PET-OMAD-S (machine-learned potential) run on BiKSr (P4/nmm) finished: volume = 44.6 A^3/atom
PET-MAD-S 1.6 (machine-learned potential) run on LaPdSb2 (P4/nmm) finished: volume = 25.7 A^3/atom
DFT-HSE06 run on Br3Cl3LiRbSn (P1) finished: volume = 33.2 A^3/atom
DFT-PBEsol run on Hf4S3Si4Te (I4mm) finished: volume = 17.8 A^3/atom